AsF5(cr), molecular solid, P63/mmc, 2 f.u. per primitive cell by PBE0-D4//rev-vdW-DF2 (remark: the same calculation in rev-vdW-DF2 missed its lab check on differences between like compounds) => electronic energy change on sublimation (no vibrational terms) 38.2 kJ/mol, solid-to-gas enthalpy change at 298 K 33.2 kJ/mol, ΔE_disp (D4 part of the static sublimation energy) 35.7 kJ/mol
solid C11H23PSi (SMILES C[Si](C)(C)P1C2CCCC1CCC2), molecular crystal, space group P21/c, 4 formula units per primitive cell by r2SCAN+rVV10//rev-vdW-DF2 (remark: the same calculation in rev-vdW-DF2 missed its lab check on differences between like compounds) => electronic energy change on sublimation (no vibrational terms) 105.0 kJ/mol, ΔH_sub(298 K) estimated as ΔE_static − 2RT 100.0 kJ/mol
solid W(C11H14)(CO)3 (C11H14 has SMILES CC1Cc2ccccc2C1C), molecular crystal, space group P212121, 4 formula units per primitive cell, hypothetical packing copied from the Cr analogue by rev-vdW-DF2 (remark: this method missed its lab check on differences between like compounds; this functional's sublimation energies depend on the pseudopotentials) => electronic energy change on sublimation (no vibrational terms) 121.5 kJ/mol, ΔH_sub(298 K) estimated as ΔE_static − 2RT 116.6 kJ/mol, E_coh (relative to isolated molecules at the in-crystal geometry) 125.6 kJ/mol, intramolecular energy change on going from the crystal conformation to the relaxed gas-phase conformation -4.1 kJ/mol
solid C2H6Cl3NOSi (SMILES CN(C)O[Si](Cl)(Cl)Cl), molecular solid, P21/c, 8 f.u. per primitive cell by r2SCAN-D4//rev-vdW-DF2 (remark: the same calculation in rev-vdW-DF2 missed its lab check on differences between like compounds) => electronic energy change on sublimation (no vibrational terms) 60.0 kJ/mol, ΔH_sub(298 K) estimated as ΔE_static − 2RT 55.0 kJ/mol, ΔE_disp (D4 part of the static sublimation energy) 36.8 kJ/mol
solid Sn(C10H18P2) (C10H18P2 has SMILES CC(C)(C)C1=PC(C(C)(C)C)=P1), molecular solid, C2/c, 2 f.u. per primitive cell by r2SCAN-D4//rev-vdW-DF2 (remark: the same calculation in rev-vdW-DF2 missed its lab check on differences between like compounds) => electronic energy change on sublimation (no vibrational terms) 92.1 kJ/mol, solid-to-gas enthalpy change at 298 K 89.0 kJ/mol, ΔE_disp (D4 part of the static sublimation energy) 63.8 kJ/mol
sublimation Ru2(C5H4Me)2(CO)4(s) → Ru2(C5H4Me)2(CO)4(g), molecular solid, P21/c, 2 f.u. per primitive cell by r2SCAN-D4//rev-vdW-DF2 (remark: the same calculation in rev-vdW-DF2 missed its lab check on differences between like compounds) => electronic energy change on sublimation (no vibrational terms) 122.4 kJ/mol, ΔH_sub(298 K) estimated as ΔE_static − 2RT 117.5 kJ/mol, ΔE_disp (D4 part of the static sublimation energy) 71.5 kJ/mol
sublimation Zn2(C5Me5)2(s) → Zn2(C5Me5)2(g), molecular solid, P-1, 2 f.u. per primitive cell by rev-vdW-DF2 (remark: this method missed its lab check on differences between like compounds; this functional's sublimation energies depend on the pseudopotentials) => electronic energy change on sublimation (no vibrational terms) 135.9 kJ/mol, solid-to-gas enthalpy change at 298 K 132.4 kJ/mol, E_coh (relative to isolated molecules at the in-crystal geometry) 144.6 kJ/mol, intramolecular energy change on going from the crystal conformation to the relaxed gas-phase conformation -8.7 kJ/mol
solid C8H18Si2 (SMILES C[Si](C)(C)C#C[Si](C)(C)C), molecular solid, P21/c, 2 f.u. per primitive cell by r2SCAN+rVV10//rev-vdW-DF2 (remark: the same calculation in rev-vdW-DF2 missed its lab check on differences between like compounds) => electronic energy change on sublimation (no vibrational terms) 78.8 kJ/mol, solid-to-gas enthalpy change at 298 K 72.9 kJ/mol
sublimation of ZrCl4, chain polymer in P2/c, Z(primitive) = 2 by PBE0-D4//rev-vdW-DF2 (remark: the same calculation in rev-vdW-DF2 missed its lab check on differences between like compounds) => electronic energy change on sublimation (no vibrational terms) 95.0 kJ/mol, solid-to-gas enthalpy change at 298 K 90.2 kJ/mol, ΔE_disp (D4 part of the static sublimation energy) 66.1 kJ/mol
solid Ga(C9H11F6N2O)(Me)2 (C9H11F6N2O has SMILES CN(C)CCN=C(C=C([O-])C(F)(F)F)C(F)(F)F), ordered P21/c representation of a disordered molecular crystal, 4-formula-unit primitive cell, hypothetically packed as in the analogous In compound by PBE0-D4//rev-vdW-DF2 (remark: the same calculation in rev-vdW-DF2 missed its lab check on differences between like compounds) => electronic energy change on sublimation (no vibrational terms) 93.0 kJ/mol, solid-to-gas enthalpy change at 298 K 86.8 kJ/mol, ΔE_disp (D4 part of the static sublimation energy) 94.9 kJ/mol
solid C4H14N2Si2 (SMILES CN(C)N1[SiH2]CC[SiH2]1), molecular solid, P21/c, 4 f.u. per primitive cell by r2SCAN-D4//rev-vdW-DF2 (remark: the same calculation in rev-vdW-DF2 missed its lab check on differences between like compounds) => electronic energy change on sublimation (no vibrational terms) 68.8 kJ/mol, solid-to-gas enthalpy change at 298 K 64.1 kJ/mol, ΔE_disp (D4 part of the static sublimation energy) 43.2 kJ/mol
solid Ir(C6H8)(C5H4Me) (C6H8 has SMILES C1=CCCC=C1), molecular solid, P21/c, 4 f.u. per primitive cell by PBE0-D4//rev-vdW-DF2 (remark: the same calculation in rev-vdW-DF2 missed its lab check on differences between like compounds) => electronic energy change on sublimation (no vibrational terms) 94.5 kJ/mol, solid-to-gas enthalpy change at 298 K 88.9 kJ/mol, ΔE_disp (D4 part of the static sublimation energy) 104.6 kJ/mol
solid Ti(C11H19NSi)Cl2 (C11H19NSi has SMILES CC(C)(C)[N-][Si](C)(C)c1ccc[cH-]1), molecular crystal, space group P-1, 2 formula units per primitive cell, an ordered model of a disordered crystal by r2SCAN+rVV10//rev-vdW-DF2 (remark: the same calculation in rev-vdW-DF2 missed its lab check on differences between like compounds) => electronic energy change on sublimation (no vibrational terms) 107.6 kJ/mol, ΔH_sub(298 K) estimated as ΔE_static − 2RT 102.6 kJ/mol
sublimation 1/2 Cu2(C9H19N2O)2(s) → CuC9H19N2O(g) (C9H19N2O has SMILES CCOC(=NC(C)C)[N-]C(C)C), molecular solid, P21/c, 2 f.u. per primitive cell by PBE0-D4//rev-vdW-DF2 (remark: the same calculation in rev-vdW-DF2 missed its lab check on differences between like compounds) => electronic energy change on sublimation (no vibrational terms) 290.5 kJ/mol, solid-to-gas enthalpy change at 298 K 283.7 kJ/mol
solid Ti(C12H26N2O2)(OiPr)2 (C12H26N2O2 has SMILES CN(CCN(C)CC(C)(C)[O-])CC(C)(C)[O-]), molecular solid, P-1, 2 f.u. per primitive cell by r2SCAN-D4//rev-vdW-DF2 (remark: the same calculation in rev-vdW-DF2 missed its lab check on differences between like compounds) => electronic energy change on sublimation (no vibrational terms) 108.9 kJ/mol, ΔH_sub(298 K) estimated as ΔE_static − 2RT 103.9 kJ/mol, ΔE_disp (D4 part of the static sublimation energy) 75.1 kJ/mol
1/2 Al2I6(s) → AlI3(g), molecular solid, P21/c, 2 f.u. per primitive cell by PBE0-D4//rev-vdW-DF2 (remark: the same calculation in rev-vdW-DF2 missed its lab check on differences between like compounds) => electronic energy change on sublimation (no vibrational terms) 130.3 kJ/mol, solid-to-gas enthalpy change at 298 K 125.5 kJ/mol